Calculated properties

Q: What does DFT (r2SCAN) give for Nb3PN (Cmcm)?
A: The absorption of a small sphere in water (400 to 700 nm) is 14 μm²/μm³ and the absorption of a small sphere in water (700 to 1350 nm) is 3.9 μm²/μm³.

Q: What does hybrid DFT (HSE06) give for Pd2Ge (P4/nmm)?
A: The calculated band gap is 0.00 eV.